Computed values

formula; space group; case; theory; electron affinity [eV]
tetragonal ThNCl; P4/nmm; (100)-oriented surface, thickness t = 12.1 Å; DFT-PBEsol; 2.1